With DFT (r2SCAN), we obtain for Na2TiV2Se6 in P-1 a saturation magnetic polarisation Js of 0.19 T.

Calculations on Eu3GaP3 in Cmce with r2SCAN+rVV10 yield a bare conduction-electron plasma energy Ep of 0.95 eV, a minimum unscreened plasma energy over polarizations of 0.86 eV, a lowest plasmon energy of 14.30 eV, a solar absorptance of an opaque sample of 69 %, a luminous transmittance T_lum for a 10 nm thin film of 52 % and a spectral width of the hyperbolic regime of 0.00 eV.